(11$\bar{2}$0) hexagonal KCuTe surface (P$\bar{6}$m2), film thickness 19.7 Å / GGA-PBEsol / electron affinity 2.70 eV
MgSc2N (P63/mmc), (10-10) surface, 13.9 Å film / r²SCAN / surface energy 1.48 J m⁻²
CsCaI3 (R-3c), (10-10) surface, 10.0 Å film / HSE / surface energy 0.15 J m⁻²
(010) monoclinic Hf$_2$Ti$_3$Ge$_4$ surface (P2$_1$/c), film thickness 6.8 Å / HISS / density of states within about 0.2 eV of the Fermi energy 0.511 states/eV per atom
tetragonal Ba$_2$HfO$_4$ (I4/mmm), vanadium-on-hafnium substitution, sublattice concentration 1/5 / r²SCAN / lattice parameter a 4.127 Å / unit cell dimension c 13.40 Å / average bond length at the dopant site (6 nearest neighbors) 1.978 Å / relative variation of the volume per atom -1.807 %
(001) monoclinic Cs$_2$MoO$_2$S$_2$ surface (C2/c), film thickness 8.7 Å / SG4 / theoretical band gap E$_g$ 2.69 eV
Cu2CdGeS2Te2 (Fmm2), O substituting for S, 1 in 8 / N12 / theoretical E$_{LUMO}$ − E$_{HOMO}$ 0.023 eV
ε-Ag3Sn (Pmmn), (100) surface, 7.2 Å film / LDA (remark: doubtful) / density of states within about 0.2 eV of the Fermi energy 0.311 states/eV per atom
(001) tetragonal Sc$_4$CSn$_2$ surface (I4/mmm), film thickness 22.2 Å / rVV10 / theoretical band gap E$_g$ 0.00 eV
A15 V$_3$Pt (Pm$\bar{3}$n), aluminum-on-platinum substitution, doped with 25% aluminum / r²SCAN / lattice parameter a 4.777 Å / average bond length at the dopant site (12 nearest neighbors) 2.640 Å / relative variation of the volume per atom -0.385 %
HfRuPtSi2 (I-4m2), Cu substituting for Pt, 1 in 5 / r²SCAN / density of states within about 0.4 eV of the Fermi energy 0.381 states/eV per atom
tetragonal Hf$_2$MnIr (P4/mmm) / r²SCAN / volume 16.4 Å³/atom
ZrFe3B2 (P6/mmm), N substituting for B, 1 in 12 / r²SCAN / density of states within about 0.4 eV of the Fermi energy 0.625 states/eV per atom / spin polarisation near the Fermi level -39.86 % / total spin magnetic moment of the cell 18.58 Bohr magnetons / largest local magnetic moment (spin contribution) 1.382 Bohr magnetons
hexagonal ordered W$_{0.25}$Mo$_{0.75}$Se$_{1.5}$Te$_{0.5}$ (P$\bar{6}$m2), neutral xenon interstitial defect, supercell size: 36 atoms, reference: pure elements / rVV10 / ΔE$_f$ 3.04 eV
Cd2ZnS3 (Pmn21), (100) surface, 8.0 Å film / PET-OMat-S (machine-learned potential) / surface energy 0.33 J m⁻²
(010) orthorhombic WAg surface (Cmme), film thickness 8.9 Å / SevenNet-0 (machine-learned potential) / surface energy 2.07 J m⁻²